Calculated properties

[HISS] threefold-coordinated Si atom with one dangling bond and three N neighbours, near the interface between Si3N4 and GaN(1-100), 5.0 Å into the amorphous Si3N4 from interface 2, total charge 0, reaction: Si• + H2 → Si-H + H (remark: one path at one site in one model; the bonds that change differ from those named; the released atom ends up bonded, not free; an end point may not be fully relaxed; not checked against measurements): initial-state energy on the reaction path, measured from the bare neutral dangling bond and isolated H2 = 0.62 eV, E_TS relative to neutral DB + H2(g) = 1.04 eV, reaction energy from isolated reactants to isolated products = 0.65 eV
[HSE06 (relaxed in HSE06)] one Cl atom replacing one O atom in amorphous In-Ga oxide (In:Ga atomic ratio 3:1), at an O site originally bonded to Ga at 1.84 Å, Ga at 1.98 Å, In at 2.24 Å, In at 2.43 Å, Fermi level at the conduction band minimum, against ½Cl2 and ½O2 (remark: a learned potential made the glass; not checked against measurements; one site in one model; includes a lasting rearrangement of the glass): energy required to form the defect in charge state +1 = 1.88 eV, energy required to form the defect in charge state -1 = 2.83 eV
[ωB97M-V//ωB97X-D3(BJ)] gas-phase dissociation MoMeF3⁺ → MoF3⁺ + CH3 (remark: not checked against measurements): D(0 K) = 2.99 eV
[r²SCAN+rVV10] H/Pd(111) with 1.3 H atoms nm⁻² adsorbed on the originally clean surface, 0.79 nm² cell (remark: its electronic state is in doubt; r2SCAN+rVV10's magnetism here may be an artefact): mean net atomic charge (Bader) before modification, surface Pd that gains 1 added H neighbors = -0.04 e, Q_Bader (mean, after modification) of surface Pd bonded to 1 added H = 0.01 e, avg. Pd-Pd back bond length, surface before modification, intact bonds, surface Pd with 1 added H = 2.754 angstrom, avg. Pd-Pd back bond length, modified surface, intact bonds, surface Pd with 1 added H = 2.769 angstrom